Calculated properties

Q: What does HSE06 give for Na2 Se2 Sn1 (P$\bar{3}$m1)?
A: The magnetic moment is 0.00 μB/atom.

Q: What does PBE give for Ac1 Ag2 B1 S4 (I$\bar{4}$2m)?
A: The magnetic moment is 0.00 μB/atom.

Task: estimate the r²SCAN+U result for Fe5 Na1 O11 W1 (P6$_{3}$mc).
Answer: magnetic moment 0.00 μB/atom

Q: What does r2SCAN give for F6 K1 Na1 Se1 (P2$_{1}$/m)?
A: The magnetic moment is 0.00 μB/atom.

Task: estimate the r2SCAN result for KAuSe2 (Immm).
Answer: magnetic moment 0.00 μB/atom

Q: What does r²SCAN+rVV10 give for Ti2SeS3 (P-3m1)?
A: The magnetic moment is 0.00 μB/atom.

Task: estimate the r²SCAN+U+rVV10 result for Mn3W2Br12 (C2/m) (remark: the magnetic order is undecided).
Answer: magnetic moment 0.88 μB/atom

Task: estimate the r2SCAN result for B2 Fe1 Nb2 (Pbam).
Answer: magnetic moment 0.00 μB/atom